Calculated properties

With r2SCAN+rVV10, we obtain for I6PbPt in C2/c, no. 15 a density of 6.43 g/cm³, an energy above competing phases of 18 meV/atom and a cohesive energy of 2.60 eV/atom.
With r2SCAN, we obtain for O6SbSr2Y in R-3, no. 148 a net magnetic moment of 0.00 μB/atom.
Calculations on In12PdY4 in Im-3m, no. 229 with r2SCAN yield a volume of 24.1 Å³/atom.
With r2SCAN, we obtain for H2Na6STe in Fm-3m, no. 225 a density of 2.61 g/cm³, an energy above competing phases of 48 meV/atom and a cohesive energy of 2.43 eV/atom.